Calculated properties

optB88-vdW//r2SCAN+rVV10 predicts that HfI4 adsorbed on a full inhibitor layer of aniline (bound by aniline → C6H6N* + ½ H2; 1.9 per nm²), less one molecule per cell, on pristine Ru(0001) (slab cell with a surface area of 1.57 nm²) (remark: not checked against measurements) has a molecular ΔE_ads (negative for binding) of -4.43 eV.
r2SCAN with spin–orbit coupling + a Boltzmann size-effect model predicts that Nb3Be2 (space group P4/mbm, #127) (Fuchs–Sondheimer p = 0, no grain-boundary scattering, averaged over orientations) (remark: not checked against measurements; its bulk resistivity comes from a calculation that missed its lab check) has a line resistivity at 295 K (5 nm CD, aspect ratio 1) of 61.8 uOhm cm, a line resistivity at 295 K (10 nm CD, aspect ratio 1) of 52.0 uOhm cm, a line resistivity at 295 K (20 nm CD, aspect ratio 1) of 47.3 uOhm cm and a line resistivity at 295 K (50 nm CD, aspect ratio 1) of 44.7 uOhm cm.
r2SCAN+rVV10 with PBEsol's Born charges and ε∞ predicts that rutile-phase TiO2 (C2/c film in (111) orientation, strained toward MoO2 by 25% of the lattice mismatch, ideal rutile axes labeled so that a ≤ b, one domain, fixed lattice vectors, T = 0 K) (remark: this method missed its lab check; undoped rutile TiO2 comes out much too soft) has a mean zero-frequency dielectric permittivity ε(0) of 224, an out-of-plane static κ of 246, a static dielectric tensor component εaa of 169, a static εr along b of 169 and a static εr along c of 336.
transition-state theory on rev-vdW-DF2//r2SCAN+rVV10 gives the reaction O-H* + MoCp2H2 → O-MoH2(C5H5)* + CpH (MoCp2H2 = bis(cyclopentadienyl)dihydridomolybdenum) on TiN(111) + 1 ML O (next-layer N sites) + 1/3 ML H (on O) (0.93 nm² periodic slab, gas held at 10 Pa) (remark: this method missed its lab check on sticking probabilities; a higher saddle may lie on the way; a lower path may exist; with estimated vibrations) a lg(k/s⁻¹) for the reaction starting from the adsorbed state, 250 °C of -10.3.
DD-r2SCAN + one-dimensional multiphonon theory with HSE06 coupling gives the Mn_Ga defect in InGaZnO4 (indium gallium zinc oxide) (space group P2/m, #10) (ordered cation arrangement, net magnetization 3 μB (q = +1), 4 μB (q = 0)) (remark: other routes probably dominate; such values missed their lab check badly, and real capture can be far faster) an electron-capture cross section of the +1 charge state at 300 K, direct multiphonon process of 1.4e-18 cm².
r2SCAN+rVV10 predicts that a wurtzite-phase ZnO (0001) layer between two grounded O-terminated RuO2 (101) contacts (8 cation planes thick, rutile RuO2 strained to fit the film, abrupt single-domain model, planes counted from the interface that the polarization points away from) (remark: not checked against measurements) has an avg. cation Bader charge, cation plane no. 1 of 1.29 e, an avg. cation Bader charge, cation plane no. 2 of 1.27 e, an avg. cation Bader charge, cation plane no. 3 of 1.27 e, an avg. cation Bader charge, cation plane no. 4 of 1.27 e, an avg. cation Bader charge, cation plane no. 5 of 1.27 e and an avg. cation Bader charge, cation plane no. 6 of 1.27 e.
r2SCAN+rVV10 gives t-phase ZrO2 (P42/nmc) with 3.12% Sr (cation-site basis) and 1.56% compensating O vacancies (O-site basis) (epitaxial constraint: polar phase (111), biaxial strain 0%, orientation of lowest energy for this phase, 1 SQS, Zr31SrO63) a cell volume per cation of 33.93 Å3 and an average biaxial film stress σf (compressive negative) of 0.7 GPa.
r2SCAN ΔSCF on r2SCAN+rVV10 geometries predicts that a C atom (bonded to 3 F and C; one of 2 alike) of intact adsorbed hexafluoroacetylacetone (enol) on bare (010) surface of NiSi (space group Pnma, b < a and b < c) (at a coverage of 0.89/nm²) (remark: its lab check passed, but had no case like this; the thin slab distorts; the surface is metastable, as it has a lower form) has an EB(C 1s) (EF = 0, calibrated to one experimental line) of 291.87 eV.
DFT-r2SCAN gives an O atom (bonded to 1 In, 1 Ga and 1 Zn; 2.50 Å from the defect) at interstitial H (charge +1; as a hydroxyl; nearest metals Ga at 2.4 Å, In at 2.4 Å, In at 2.7 Å, Zn at 2.8 Å and Zn at 3.0 Å) in non-crystalline In–Ga–Zn oxide with [In]:[Ga]:[Zn] = 2:1:2 (remark: not checked against measurements; a learned potential made the glass; without the cell's charged background, about 0.2 eV higher per unit of positive charge; with the core hole its sign may differ) an O 1s binding energy shift without final-state effects, relative to the O average in the defect-free film of -0.35 eV and an initial-state O 1s core-level shift (CLS) from the same atom's binding energy in the pristine structure of -0.01 eV.
r2SCAN + T-matrix and Boltzmann transport predicts that the O_N defect in beta-trisilicon tetranitride (space group P6_3/m, #176) (N site at Wyckoff position 2c (3-fold axis), +1 charge state, defect density 1e20 cm⁻³, RTA at 300 K, excluding phonon scattering by free electrons or holes) (remark: this method missed its lab check on dopants that give free carriers; the defect's scattering is probably a little low; this method makes the pure crystal's conductivity far too high) has a vibrational frequency below which modes carry 50% of the phonon heat flux of 4.7 THz and a MFP below which phonons contribute 50% of the lattice thermal conductivity of 290 nm.
DFT-HSE06 gives interstitial O in non-crystalline Ga-Zn oxide of metal ratio Ga:Zn = 1:2 (εF at the CBM, chemical potential from ½O2, site with a peroxo group for q = 0, binding Ga (1.90 Å) and Zn (2.08 Å) through one O, and two Zn (1.92, 1.98 Å) through the other) (remark: a learned potential made the glass; not checked against measurements, and a related check on crystals missed; a single hole may be bound too weakly; one site in one model; a lower form of another sort isn't counted) a defect formation energy, q = -1 of -0.08 eV.
ωB97X-D3(BJ) gives gaseous GeH3I (name: iodogermane) a center–ligand internuclear distance R(Ge–H) of 1.528 Å, a Ge-I internuclear distance of 2.490 Å, a H-Ge-H bond angle of 111 deg and a H-Ge-I bond angle of 108 deg.
DFT-r2SCAN predicts that Co substituting for Si at the coincidence interface of Si-terminated CoSi2(111) with bcc Ta(110) (most stable site, one antisite atom per 1.22 nm², matched at 5:8 surface cells, rotated by 24.7°, Ta strained by 0.5% and -1.5%) (remark: an idealized interface, with no sites tried inside the Ta) has a shortest Co-Si bond length at the antisite atom of 2.33 Å, a distance from the Co antisite atom to the nearest other Co atom of 2.49 Å, a Bader charge on the Co antisite atom of -0.26 e, a Hirshfeld-partitioned magnetic moment of the antisite Co of 0.00 Bohr magnetons and a volume of the Voronoi polyhedron around the Co antisite atom of 10.2 Å3.
DFT-HSE06 gives Ta on Ba's site in tetragonal BaTiO3 (space group P4mm) (remark: the perfect host is probably unstable at 0 K) a ZPL for capture of a valence-band hole (initial charge state +2) of 3.06 eV, a Franck–Condon relaxation energy on hole trapping by the +2 charge state of 1.07 eV, an average phonon energy for hole capture in charge state +2 of 80 meV, a lower-bound Huang-Rhys factor for capture of a hole by the defect with charge +2 of 13.4, a crossing-point barrier for nonradiative multiphonon hole capture by the center in charge state +2 of 0.92 eV and a photoluminescence peak energy for radiative recombination of a valence-band hole with the defect in charge state +2 of 1.99 eV.
DD-r2SCAN predicts that the (V_O + P_Si) complex in alpha-quartz silicon(IV) oxide (total magnetization (μB): 0 for q = +3, 1 for q = +2, metastable minimum for q = +2) (remark: it has rearranged away from the named sites; the pair isn't bound at some charges; an unsure charge correction; such values missed their lab check) has an emission FWHM at 0 K for hole capture in charge state +2 of 0.75 eV.
TASK on r2SCAN geometries gives GaAs (F-43m) with Be replacing 1.56% of the Ga atoms (3.4×10²⁰ cm⁻³) (non-SOC calculation, ordered array of neutral impurities, host at its undoped r2SCAN lattice constants) (remark: the same calculation in HSE06 missed its lab check) a Burstein–Moss shift of the undoped host at the same hole concentration in the rigid-band approximation of 0.284 eV, a rigid-band optical mass of the undoped host at the same hole density of 0.385 m0 and an unscreened Drude plasma frequency of the pure host with equivalent rigid-band hole doping of 1.11 eV.